amorphous InGaZnO4, 11 O atoms (those within 4 Å of the defect) at interstitial H (charge -1; as H on metal; nearest metals Ga at 1.6 Å, Zn at 1.8 Å, Ga at 2.9 Å, In at 3.0 Å and Ga at 3.2 Å) by r2SCAN (remark: not checked against measurements; a learned potential made the glass; usually not the lowest form at this charge; without the cell's charged background, about 0.2 eV higher per unit of positive charge) → average defect-induced change in the initial-state O 1s binding energy of the same atoms -0.20 eV